Formula & Case & Functional & Remark & Result \\
\hline
interstitial H near the interfaces of the Hf$_{0.5}$Zr$_{0.5}$O$_{2}$/SiO$_{2}$ stack on Si(001) & 4.8 Å into the amorphous Hf0.5Zr0.5O2 from interface 2, the first interface of SiO2 with Hf0.5Zr0.5O2, bonded to 1 O at charge +1, bonded to 1 Hf + 2 Zr at charge -1 & HSE06 & one site in one model; the H stays a proton, with its electrons on the stack's own atoms; this method missed its lab check & isotropic Zr-91 hyperfine coupling constant of the atom with the largest spin density, charge state 0 -104.7 MHz \\
interstitial H near the a-ZrO$_{2}$/a-Al$_{2}$O$_{3}$ interface & 1.7 Å from interface 1 in a-Al$_{2}$O$_{3}$, bonded to 1 O for q = +1 and to 1 Al for q = -1 & HSE06 & one site in one model; the H stays a proton, with its electrons on the stack's own atoms; this method missed its lab check & isotropic Zr-91 hyperfine coupling constant of the atom with the largest spin density, charge state 0 62.3 MHz \\
V_O near the orthorhombic Hf$_{0.5}$Zr$_{0.5}$O$_{2}$(100)/amorphous SiO$_{2}$ interface & interface 2, 1.8 Å deep in orthorhombic Hf$_{0.5}$Zr$_{0.5}$O$_{2}$, 1 bonds to Hf and 2 to Zr & HSE06 & one site in one model; this method missed its lab check & isotropic Zr-91 hyperfine coupling constant of the atom with the largest spin density, charge state -1 24.2 MHz \\